DFT results

| Crystal | Symmetry | System | Method | Remark | Result |
|---|---|---|---|---|---|
| PaTc2Al(110) | Fm-3m | - | RPBE | - | RPBE adsorption energy of H -0.56 eV; RPBE adsorption energy of S -2.18 eV; hydrogen adsorption energy minus sulfur adsorption energy calculated with the RPBE functional 1.62 eV |
| BaAl2Sb2O7 | R32 | - | r2SCAN+rVV10 | - | self-trapped hole level depth 2.05 eV; self-trapping energy for holes 0.659 eV |
| NaAg7Mg16Al8Te32 | I-42m | - | HSEsol | - | calculated energy gap 2.64 eV |
| Hf3Te2 | I4/mmm | no spin | r2SCAN+rVV10 | - | average volume per atom 24.8 Å^3/atom |
| CaGeSe2 | P21/c | - | r2SCAN+rVV10 | - | modulus of elasticity in shear 21 GPa; tensile modulus 53 GPa |
| Sc7Ir2S2(001) | Imm2 | - | r2SCAN+rVV10 | - | E_surf 1.32 J m⁻² |
| ThTi2O6 | C2/c | - | r²SCAN | - | optical dielectric constant calculated with r2SCAN 5.24 |
| V3W3B8 | Pmm2 | - | r²SCAN | - | modulus of elasticity in shear 230 GPa; tensile modulus 557 GPa |
| BaTe2O6 | Cmcm | - | HSE06 | - | HSE06 Fermi surface complexity factor for electrons 1.1; HSE06 conduction-band effective mass in the light-mass direction 0.67 m0; largest principal electron effective mass (HSE06) 1.56 m0; smallest HSE06 direct gap between the first and second conduction bands near the band edge 1.5 eV; assured n-type complexity factor calculated with the HSE06 hybrid functional 1.1; assured m*_DOS,e (HSE06) 1.13 m0 |
| stannite-type Cu2ZnSiTe4 | - | - | HSE06 with spin-orbit coupling | - | Eg,dir − Eg (HSE06+SOC) 0.11 eV; HSE06 energy gap without minus with spin-orbit interaction 0.23 eV |
| TiTa4N5 | I4/m | - | r²SCAN | - | E_form -1.23 eV atom⁻¹ |
| PtAu2 | P-3m1 | - | r2SCAN+rVV10 | - | calculated energy gap 0.00 eV |
| BaSr2(PO4)2 | R-3m | - | HSE06 | - | calculated Eg^dir 7.50 eV; calculated Eg^SOC 7.32 eV; mass density 4.78 g/cc; E_compound − E_competing phases 13 meV per atom |
| ZnIn2SnSb4 | I-42m | C_In | a hydrogen-like model (on r2SCAN's band mass) | a hydrogen-like estimate | depth of the defect donor level from the conduction band edge (HSE06 hybrid functional) 0.00 eV; distance of the deepest charge transition level from the closer band edge, calculated with HSE06 0.00 eV |
| CsNaTe(001) | P4/nmm | - | r2SCAN+rVV10 | - | electron affinity at the semilocal level 0.22 eV; depth of the valence band maximum below the vacuum level in semilocal DFT 2.95 eV |
| Cu16Mg8FeSn7Te32 | I-42m | - | r2SCAN+rVV10 | - | mass density 5.48 g/cc; E_compound − E_competing phases 38 meV per atom; atomisation energy per atom 3.31 eV atom⁻¹; density of states at the Fermi level 0.13 per eV per atom |